Compound  System  Functional  Remark  Result
clean AlAs(001)-c(4×4)β  reaction Si2H6(g) → SiH3* + SiH3* (dissociative adsorption) at the two atoms of one dimer (bare As and bare As), the dimer is the middle one of its block, 1.28 nm² cell  transition-state theory on rev-vdW-DF2//r²SCAN+rVV10  r2SCAN+rVV10 missed its lab check on barriers  log10 of the reaction rate per free site (s⁻¹) from the gas phase at 1 Torr and 400 °C -8.1; log10 of the reaction rate per free site (s⁻¹) from the gas phase at 1 Torr and 550 °C -6.2; log10 of the reaction rate per free site (s⁻¹) from the gas phase at 1 Torr and 700 °C -4.8; log10 of the rate constant (s⁻¹) for reaction from the adsorbed state at 400 °C -0.4; log10 of the rate constant (s⁻¹) for reaction from the adsorbed state at 550 °C 1.9; log10 of the rate constant (s⁻¹) for reaction from the adsorbed state at 700 °C 3.5
diffusion of the pair of substitutional Al and a vacancy on Si sites along the Σ11 (113)[1-10] symmetric tilt grain boundary in fluorite CoSi2  -  DFT (PBEsol)  not checked against measurements; a lower path may exist  diffusion barrier along [1-10] 2.45 eV; diffusion barrier along [33-2] 2.65 eV; lowest-direction migration energy relative to bulk 0.60 eV; migration barrier in the easiest direction minus the bulk's, plus the segregation energy -1.82 eV